Calculated properties

clean GaAs(111)B(2×2) slab, neutral Ge atom on Ga's site, periodic surface cell, 1.66 nm²
functional: RPBE//r2SCAN+rVV10
remark: r2SCAN+rVV10 missed its lab check; includes a rearrangement of the surface; its electronic state is in doubt
ΔE_seg from layer 6 to layer 2, negative when the atom prefers layer 2: -0.34 eV